We ran r2SCAN+rVV10 on the ligand transfer F* + HBr → Br* + HF, which hands Br to a top Ga atom (originally bonded to 5 F) on 5-fold site on the GaF3(01-12) surface (surface area of 2.01 nm² per cell) and found that its product-state length of the new Br-Ga bond is 2.65 Å.